Task: estimate the DFT-LDA result for BaO$_{6}$SrZr$_{2}$ in Amm2 (+2.4% uniaxial deformation along [001]).
Answer: orientationally averaged effective hole mass (harmonic average) 1.425 m₀